* 4H-carborundum in P6_3mc, #186, nearest-neighbor B_Si–B_Si pair, 4H polytype, charge -1, spin 1/2, on the hexagonal site of Si and the hexagonal site of Si, about C1 symmetry, nucleus: C with 1 B at 1.79 Å and 3 Si at 1.88 to 1.89 Å, 2.72 Å from the atom with the most spin: HSE06 carbon-13 contact hyperfine coupling 42.3 MHz, anisotropic ¹³C HFC A_aniso (A∥ = A_iso + 2A_aniso) 7.73 MHz, Voronoi atomic spin population ρ 0.075 electrons, atomic s spin population ρs (PAW sphere) 0.007 electrons, spin-up minus spin-down p occupation in the atom's PAW sphere 0.043 electrons